DFT results

SnGdTe [P4/nmm]; r2SCAN; incompressibility 57 GPa
HfMoMn [Imma]; r2SCAN; incompressibility 164 GPa
Ni3K2F8 [R-3m]; r2SCAN+U; incompressibility 52 GPa
Sn2ZnAs2 [R-3m]; r2SCAN+rVV10; incompressibility 61 GPa
Cr2B3 [Cmcm]; LDA; incompressibility 332 GPa
CdMgS2 [P-4m2]; r2SCAN; incompressibility 60 GPa
In2Te2S [Imm2]; r2SCAN; incompressibility 20 GPa
IrRe [P-6m2]; r2SCAN; incompressibility 398 GPa
MnY3O7 [C2221]; r2SCAN; incompressibility 155 GPa
Bi2Rh [P21/c]; r2SCAN+rVV10; incompressibility 98 GPa
Cu3NaS3 [R-3]; r2SCAN; incompressibility 46 GPa
Zn5Ag5Sr2 [Pmmm]; r2SCAN; incompressibility 68 GPa
K2GeAs2 [Ibam]; r2SCAN+rVV10; incompressibility 24 GPa
Pd5Mn3 [P4/mmm]; r2SCAN; incompressibility 150 GPa
Sc5Si2Bi2 [Cmce]; r2SCAN; incompressibility 73 GPa
LiAg3O4 [P-43n]; r2SCAN; incompressibility 127 GPa